Calculated properties

[r2SCAN meta-GGA] Cd2Zn3S3Se2 (Imm2), +2% biaxial strain in the (010) plane: lattice parameter a = 4.077 Å, cell length b = 3.952 Å, c-axis lattice parameter = 29.28 Å, ρ_calc = 4.752 g cm⁻³, mean NN distance = 2.442 Å, smallest first-neighbour distance of sulfur = 2.371 Å
[r2SCAN meta-GGA] Ag2SiTe3 (Imm2): lattice parameter a = 4.349 Å, cell length b = 13.09 Å, c-axis lattice parameter = 6.430 Å, ρ_calc = 5.684 g cm⁻³, mean NN distance = 2.611 Å
[r2SCAN meta-GGA] MgCdTe2 (P-4m2), -1.2% biaxial strain in the (001) plane: lattice parameter a = 4.556 Å, c-axis lattice parameter = 6.587 Å, ρ_calc = 4.760 g cm⁻³, mean NN distance = 2.799 Å, smallest first-neighbour distance of cadmium = 2.834 Å, longest Cd bond length in the first coordination shell = 2.834 Å
[r2SCAN meta-GGA] In2Al2N3Sb (Pm): lattice parameter a = 5.885 Å, cell length b = 3.509 Å, c-axis lattice parameter = 6.443 Å, ρ_calc = 5.584 g cm⁻³, mean NN distance = 2.043 Å, conventional unit-cell parameter β = 91.00 degrees
[r2SCAN meta-GGA] cubic FeCo2Ga (Fm-3m), ε_[111] = -0.75%, uniaxial: lattice parameter a = 5.663 Å, ρ_calc = 8.905 g cm⁻³, mean NN distance = 2.437 Å, smallest first-neighbour distance of iron = 2.437 Å, longest Fe bond length in the first coordination shell = 2.457 Å, strain averaged over the two transverse directions = 0.154 % [expt.: unstrained FeCo2Ga (Fm-3m): a = 5.737 Å (298 K)]
[HSE06 hybrid DFT] tetragonal Ba2ScAgO4 (P4/mmm): lattice parameter a = 4.122 Å, c-axis lattice parameter = 8.433 Å, ρ_calc = 5.695 g cm⁻³, mean NN distance = 2.220 Å
[r2SCAN+rVV10] WMo2Se2Te4 (P3m1), -2% biaxial strain in the (0001) plane: lattice parameter a = 3.382 Å, c-axis lattice parameter = 21.68 Å, ρ_calc = 8.075 g cm⁻³, mean NN distance = 2.646 Å, smallest first-neighbour distance of tellurium = 2.694 Å, longest Te bond length in the first coordination shell = 2.695 Å
[r2SCAN+D3(BJ)] monoclinic ethenetetracarbonitrile (P2_1/c): lattice parameter a = 6.892 Å, c-axis lattice parameter = 9.412 Å, ρ_calc = 1.410 g cm⁻³, mean NN distance = 1.196 Å, conventional unit-cell parameter β = 129.5 degrees, smallest first-neighbour distance of carbon = 1.153 Å
[HSE06+D3] trigonal Bi4As2Se3 (P-3m1), ε_[1-100] = -3%, uniaxial: lattice parameter a = 4.071 Å, c-axis lattice parameter = 16.97 Å, ρ_calc = 8.183 g cm⁻³, mean NN distance = 2.841 Å, smallest first-neighbour distance of selenium = 2.797 Å, longest Se bond length in the first coordination shell = 3.071 Å
[HSE06 hybrid DFT] In2SnTeO8 (Cmmm), at 2 GPa: lattice parameter a = 6.620 Å, cell length b = 6.923 Å, c-axis lattice parameter = 6.385 Å, ρ_calc = 6.854 g cm⁻³, mean NN distance = 1.960 Å, smallest first-neighbour distance of tin = 1.966 Å
[HSE06 hybrid DFT] tetragonal Li2PbGeS4 (I-42m): lattice parameter a = 6.509 Å, c-axis lattice parameter = 7.876 Å, ρ_calc = 4.200 g cm⁻³, mean NN distance = 2.380 Å, mean separation ⟨d⟩ between lithium and its 4 closest neighbors = 2.454 Å [expt.: a = 6.522, c = 7.76 Å (tetragonal, 173 K), density 4.244 g/cm³ (tetragonal, 173 K, calculated from X-ray cell)]
[HSE06 hybrid DFT] tetragonal ordered In0.2Ga0.4Al0.4As (I-4m2), ε_[110] = -3%, uniaxial: lattice parameter a = 4.034 Å, c-axis lattice parameter = 29.19 Å, ρ_calc = 4.777 g cm⁻³, mean NN distance = 2.475 Å, smallest first-neighbour distance of gallium = 2.458 Å, longest Ga bond length in the first coordination shell = 2.469 Å
[r2SCAN meta-GGA] CsRbK2Cd4As4 (C2/m), -1.2% uniaxial strain along [001]: lattice parameter a = 22.65 Å, cell length b = 4.574 Å, c-axis lattice parameter = 7.787 Å, ρ_calc = 4.578 g cm⁻³, mean NN distance = 2.970 Å, smallest first-neighbour distance of rubidium = 3.817 Å
[rVV10] trigonal ZrV2S4Se2 (P-3m1): lattice parameter a = 3.507 Å, c-axis lattice parameter = 17.57 Å, ρ_calc = 4.252 g cm⁻³, mean NN distance = 2.487 Å, smallest first-neighbour distance of vanadium = 2.396 Å, longest V bond length in the first coordination shell = 2.575 Å
[r2SCAN meta-GGA] BaAuGe (P-6m2): lattice parameter a = 4.467 Å, c-axis lattice parameter = 4.897 Å, ρ_calc = 7.984 g cm⁻³, mean NN distance = 2.905 Å
[HSE06 hybrid DFT] orthorhombic KLaTi2O6 (Imm2): lattice parameter a = 5.507 Å, cell length b = 7.764 Å, c-axis lattice parameter = 5.523 Å, ρ_calc = 5.199 g cm⁻³, mean NN distance = 2.041 Å